{"compound": "monoclinic Cu₂GeHgS₂SeTe", "space_group": "Cm, No. 8", "method": "TPSS", "remark": "doubtful: it includes the strain energy of another functional's geometry", "energy of mixing from Cu2HgGeS3Se and Cu2HgGeTe3Se in the Cm structure [meV/atom]": 20.82}